Calculated properties

Compound  Symmetry  System  Functional  Remark  Result
NiSi2  -  (0 2 1) surface, fluorite structure, unreconstructed, terrace ending in a whole Si-Ni-Si layer, vicinal to (111), third lowest-energy edge termination in PBEsol at midway chemical potentials, whose least coordinated atom is Si with 4 neighbours, stoichiometric  LDA on rescaled PBEsol geometries  not checked against measurements  electron work function 5.04 eV
V_O defect in amorphous In-Ga-Zn oxide, In/Ga/Zn = 5/1/6  -  N = 162 atoms, sample 6  r2SCAN + transition-state theory  a learned potential made the glass; not checked against measurements  log10 diffusion coefficient (cm²/s) of the defect with charge +2 at T = 100 °C -13.4; log10 diffusion coefficient (cm²/s) of the defect with charge +2 at T = 200 °C -10.9; log10 diffusion coefficient (cm²/s) of the defect with charge +2 at T = 300 °C -9.3; log10 diffusion coefficient (cm²/s) of the defect with charge +2 at T = 400 °C -8.3
SiO2 on the (001) surface of Si0.5Ge0.5 constrained in plane to the silicon lattice  -  Si dangling bond (backed by one Ge, one O and one Si) (charge 0; spin moment 1 μB; 0.7 Å into the Si0.5Ge0.5 from the interface; nearest its centre are Si at 0.0 Å, O at 1.6 Å and Si at 2.3 Å) in a stack  PBEsol on HSE06 geometries  atoms' shifts narrowly missed their lab check; one small model of the interface; the alloy is an ordered stand-in  defect-induced O 1s BE shift in the initial-state approximation (one atom, 3.7 Å from the defect center) 0.02 eV; mean defect-induced chemical shift of the silicon 2p binding energy (initial state, 2 atoms, lower-valued of 2 environments at 3.8 Å from the defect centre) -0.02 eV; defect-induced chemical shift of the silicon 2p binding energy (initial state, one atom, higher-valued of 2 environments at 3.8 Å from the defect centre) 0.04 eV; defect-induced O 1s BE shift in the initial-state approximation (one atom, 3.8 Å from the defect center) 0.01 eV; defect-induced Ge 2p BE shift in the initial-state approximation (one atom, 3.8 Å from the defect center) -0.01 eV; change in Si 2p binding energy on introducing the defect (initial-state model, 2-atom average at 3.9 Å from the defect centre) 0.01 eV
non-crystalline HfO2 with 6.7 surface OH groups per square nanometer  -  reaction O-H* + Hf(NMe2)4 → O-Hf(NMe2)3* + HNMe2 (Hf(NMe2)4 = tetrakis(dimethylamido)hafnium) at a full inhibitor layer of 1,2,4-triazole (bound by triazole + OH* → C2H2N3* + H2O; 4.2 per nm²), slab cell with a surface area of 1.19 nm²  HSE06-D3(BJ)//r2SCAN+rVV10  not checked against measurements; a surface atom is drawn up, over an unknown barrier; one patch of a glass that a learned potential made  energy of the adsorbed products relative to the separated reactants -0.20 eV; ΔE_rxn (separated reactants → separated products) -0.11 eV
α-cristobalite SiO2(101) with 4.9 Q3 silanols (single Si-OH) per nm²  -  reaction O-Si(SiCl3)Cl2* + NH3 → O-Si(SiCl3)Cl(NH2)* + HCl (co-reactant's ligand exchange; following O-H* + Si2Cl6 → O-Si(SiCl3)Cl2* + HCl; the grafted Si is bonded to one O of the surface; SiCl3 = trichlorosilyl), lateral cell area of 1.63 nm²  r2SCAN+rVV10  not checked against measurements  pre-reaction adsorption energy, negative when bound -0.91 eV; ΔE_rxn from the separated reactants to the separated products 0.15 eV; energy of the adsorbed products relative to the separated reactants, before desorption -0.33 eV; desorption energy of the gaseous product 0.48 eV
the gas-phase addition RuO4 + CH3OH → RuO2(OHCH2O)(OH)  -  -  ωB97X-D3(BJ)  -  ΔS of reaction at 1 bar and 298 K -139.1 J/(mol K); vibrational zero-point term in ΔrH 10.8 kJ/mol
a-InZnO (In:Zn = 1:3)  -  O atom (bonded to 1 In and 3 Zn; to 4 Zn without the defect; 3.23 Å from the defect) at an O vacancy holding two H (charge +2; as one H on metal and a hydroxyl; the missing O was bonded to 1 In and 3 Zn; nearest metals Zn at 1.9 Å, Zn at 1.9 Å, In at 2.4 Å, Zn at 2.5 Å and Zn at 3.0 Å)  r²SCAN  not checked against measurements; a learned potential made the glass; without the cell's charged background, about 0.2 eV higher per unit of positive charge; with the core hole its sign may differ  initial-state ΔBE(O 1s) vs. the O mean in the defect-free film 0.23 eV; O 1s BE shift (initial state only, same atom, defective minus pristine) 0.28 eV
amorphous 1:3:6 indium-gallium-zinc oxide  -  O atom (bonded to 1 Ga and 2 Zn at 1.85 to 1.94 Å) (the higher in coupling of 2 such), pristine structure from quench run 3  HSE06 on r2SCAN geometries  such values missed their lab check; a learned potential made the glass  nuclear quadrupole coupling constant C_Q of ¹⁷O 5.96 MHz
the gas-phase reaction PH2(OMe) → PH3 + HCHO  -  -  PBE0-D3(BJ)  not checked against measurements  ΔH‡ (298 K), one step 297.0 kJ/mol; one-step entropy change on activation at 298 K and 1 bar -7 J/(mol K)
clean (111) surface of platinum  -  reaction [C2H5O]* + Ru(tmm)(CO)3 → [C2H5O]Ru(tmm)(CO)2* + CO (Ru(tmm)(CO)3 = tricarbonyl(trimethylenemethane)ruthenium) at a full inhibitor layer of ethanol (bound by EtOH → C2H5O* + ½ H2; 4.2 per nm²), 1.67 nm² slab cell, gas phase at 10 Pa  transition-state theory on rev-vdW-DF2//r2SCAN+rVV10  not checked against measurements; an unconfirmed saddle; the reference layer relaxed to a lower form; with estimated vibrations  Arrhenius parameter Ea for the rate constant from the adsorbed state at 250 °C 1.60 eV; log10 of the rate constant from the adsorbed state in s⁻¹ at 250 °C -3.7; log10(k_rev/s⁻¹) at 250 °C 9.9; log10 of the reactive sticking coefficient at 250 °C -18.7
gas-phase reaction HfCl3(NiPr2) → HfCl3(NHiPr) + propene  -  -  transition-state theory on PBE0-D3(BJ)  not checked against measurements  log10 of the HPL rate constant k∞ in s⁻¹ at 200 °C -16.2; log10 of the HPL rate constant k∞ in s⁻¹ at 300 °C -10.9; log10 of the HPL rate constant k∞ in s⁻¹ at 400 °C -7.1
interstitial H in amorphous In-Ga-Zn oxide (In:Ga:Zn = 3:2:1)  -  charge +1, as a hydroxyl whose O is bonded to Zn at 1.95 Å, Ga at 1.99 Å, with the next O 1.97 Å from H  r²SCAN  a learned potential made the glass; this method's wavenumbers just missed their lab check  calculated harmonic O-H stretch frequency 3568 1/cm; oxygen–hydrogen bond length 0.972 Å; Bader charge on H 0.57 e
Si  Fd-3m  interstitial hydrogen atom at a 30° Shockley partial dislocation, Burgers vector 1/6⟨112⟩, line along ⟨110⟩, glide plane (111), core structure: glide set, with its core atoms paired along the line, one defect per 15.4 Å of line  HSE06 on r2SCAN geometries  the same calculation in r2SCAN missed its lab check  dislocation binding energy for a Fermi level 0.16 eV above the valence band maximum, positive if attractive 0.58 eV; dislocation binding energy for a Fermi level 1.11 eV above the valence band maximum, positive if attractive 0.64 eV
an isolated pair of neutral Y and Pb atoms  -  lowest electronic state found, the interaction energy over the bare nuclei's repulsion  scalar-relativistic r2SCAN  not checked against measurements; lacks spin-orbit coupling, which matters here  screening function at an interatomic distance of 1.8 Å 0.000476; screening function at an interatomic distance of 2 Å 0.000203; screening function at an interatomic distance of 2.2 Å 5.08e-05; screening function at an interatomic distance of 2.4 Å -3.19e-05; screening function at an interatomic distance of 2.6 Å -8.56e-05
amorphous InGaZnO4 of low density (4.75 g/cm³)  -  O atom (bonded to 3 In and 1 Zn; 2.69 Å from the defect) at an O vacancy holding one H (charge -1; as H on metal; the missing O was bonded to 3 In; nearest metals In at 2.0 Å, In at 2.2 Å, In at 2.3 Å, Ga at 3.2 Å and Zn at 3.6 Å)  HSE06 on r2SCAN geometries  such values missed their lab check; a learned potential made the glass; it may ionize in a larger cell; metals trap two of the electrons, and in HSE06 such forms are almost never as stable as charge +1  nuclear quadrupole coupling constant C_Q of ¹⁷O 1.98 MHz
gas-phase dissociation As(OEt)2 → As(OEt) + OEt  -  -  B2GP-PLYP-D3(BJ)//ωB97X-D3(BJ)  not checked against measurements; a structure keeps a stray imaginary mode  BDE at 0 K 3.02 eV
intermediate in the aqueous cleavage of the Si-C bond of Si(CH2SiH3)F2-CH2SiH3 (a cluster model of SiC or SiCO) by HF  -  3 further explicit waters, etchant at 1 mol/L, associative path; at this point: adduct  ωB97M-V/SMD//B3LYP-D4  -  Wiberg bond order between the central Si and the leaving C 0.79; IAO charge on the central Si atom 1.78 e; IAO-derived partial atomic charge on the C being displaced -1.10 e
complex formed between MoOCl4 and HOSiH2OSiH2OH in the gas phase before they react to yield MoO(OSiH2OSiH2OH)Cl3 and HCl  -  singlet; second reactant: a molecular model of a pair of neighbouring silanols; surface modeled: silica  ωB97X-D3(BJ)  -  H–Cl distance (bond formed in the reaction) 2.94 Å; Mayer bond index of the H-Cl bond that the reaction creates 0.00
beta-Si3N4  P63/m  complex of C at the Si position and Hf at the Si position, charge -2, C1 symmetry, local vibrational mode: the highest of 2, mainly a stretch of N-C  r²SCAN  -  mode frequency (harmonic) 1474 1/cm; harmonic frequency with ¹³C substituted for ¹²C at the defect C atom 1440 1/cm; harmonic wavenumber after ¹⁴N → ¹⁵N isotope substitution at an N site 1.31 Å from the defect C atom 1456 1/cm
Cl substituting for Sc at the coincidence interface of Al3Sc(111) with Ta-terminated WC-type TaN(0001)  -  one solute atom per 0.87 nm², matched at 1:4 surface cells, rotated by 0°, TaN strained by -1.6% and -1.6%  r²SCAN  this method missed its lab check; an idealized interface, with no sites tried inside the TaN; the host has moments that may be an artifact; the conductor would break within itself first  Rice-Wang change in work of separation per solute atom, solute on the Al3Sc fracture surface (negative if embrittling) -2.11 eV; change in Griffith work of interfacial separation due to the solute, per unit area, solute on the Al3Sc free surface after cleavage -0.39 J/m2
clean tungsten (110) surface  -  reaction WF6 → WF5* + F* (dissociative adsorption), lateral cell area of 1.13 nm²  RPBE//r2SCAN+rVV10  not checked against measurements  pre-reaction adsorption energy, negative when bound -0.38 eV; ΔE_rxn from the separated reactants to the product -1.48 eV; reaction energy at the most stable site found, from separated reactants to product -1.55 eV
loss of one H atom from adsorbed AlHF to the Mo(110) surface, leaving AlF* and H*  -  -  r2SCAN+rVV10//rev-vdW-DF2  this method puts whole depositions too far uphill  reaction energy E_rxn, non-interacting separate adsorbates -0.37 eV
one Rh atom on suspended single-layer 1H-MoSe2 with two adjacent Se2 double vacancies, each an empty column  -  -  rev-vdW-DF2 on r2SCAN+rVV10 geometries  not checked against measurements; leaving the opening costs more  activation energy for penetration of the sheet from the site where it lands 0.26 eV
zinc-blende GeSi  -  Al at an interstitial site  HSE  a lower state may be missing; a further charge may be stable; this method missed its lab check  lowest stable charge state 0.00 e
HfZrO4  Pc  Fe at the Hf position, chemically ordered alloy, most stable configuration at every charge state  DD-r2SCAN  the supercell may bias an open shell's anisotropy; not checked against measurements  dΔE_f/dε for (001) in-plane biaxial strain (positive in tension), q = -2, εF = 0 at the VBM -37 meV/%; linear coefficient of E_f(ε) for uniaxial stress in the [100] direction, ε > 0 in tension, charge state -2, εF at the VBM 32 meV/%
a-InZnO (In:Zn = 1:1)  -  O atom (bonded to 2 In and 2 Zn; 3.60 Å from the defect) at interstitial H (charge +1; as a hydroxyl; nearest metals Zn at 2.2 Å, Zn at 2.3 Å, In at 2.4 Å, Zn at 2.8 Å and In at 2.9 Å)  HSE06 on r2SCAN geometries  such values missed their lab check; a learned potential made the glass  nuclear quadrupole coupling constant C_Q of ¹⁷O 1.52 MHz
gaseous GaH2(OtBu)  -  name: (tert-butoxo)dihydridogallium  binary-encounter-Bethe (BEB) theory on Hartree-Fock orbitals with an ωB97M-V threshold  not checked against measurements  total ionization cross section at an incident electron energy of 70 eV 15.4 Å²; total ionization cross section at an incident electron energy of 100 eV 15.2 Å²; total ionization cross section at an incident electron energy of 200 eV 12.4 Å²; total ionization cross section at an incident electron energy of 500 eV 7.54 Å²; total ionization cross section at an incident electron energy of 1000 eV 4.67 Å²
bond scission in Mo(NH2)(HI)I* to give Mo(NH2)I* and HI* on a β-Mo2N(001) slab terminated by Mo and N atoms  -  -  harmonic transition-state theory on rev-vdW-DF2  this method missed its lab check on barriers  base-10 logarithm of the forward reaction rate constant in s⁻¹ at 200 °C 9.4; base-10 logarithm of the forward reaction rate constant in s⁻¹ at 300 °C 10.0; base-10 logarithm of the forward reaction rate constant in s⁻¹ at 400 °C 10.4
Ru(0001) with a quarter monolayer of atomic oxygen adsorbed at hcp hollows in a (2×2) arrangement  -  surface O atom (bonded to 3 Ru, and to Ti of the adsorbate; 0.4 Å above the adsorbate-free surface's top heavy atom; one of 2 alike) beside reacted TiCl4 (split into Cl3Ti (on O and Ru) and Cl (on Ru)), coverage 0.99 × 10¹⁴ cm⁻²  r2SCAN ΔSCF on r2SCAN+rVV10 geometries  its lab check passed, but had no case like this; other products may be lower  O 1s XPS peak position on a Fermi-referenced binding-energy scale calibrated with one measured line 530.22 eV
gas-phase ion-pair formation e⁻ + GeH3(NEtMe) → GeH3⁻ + NEtMe⁺ (rearranged) + e⁻  -  -  ωB97M-V//ωB97X-D3(BJ)  not checked against measurements  thermodynamic threshold energy at 0 K 6.50 eV
3C-SiC  -  As at an interstitial site  DD-RSH-CAM  the guest may have taken a host atom's site  shortest As–C bond length, q = +5 1.90 Å; shortest As–Si bond length, q = +2 2.20 Å; shortest As–Si bond length, q = +1 2.21 Å; shortest As–Si bond length, q = 0 2.20 Å
SiF2I2(ads) → SiFI2(ads) + F(ads) on Ni-terminated δ-Ni2Si(100) (axes b < a < c)  -  -  rev-vdW-DF2  not checked against measurements  reaction energy E_rxn, non-interacting separate adsorbates -0.71 eV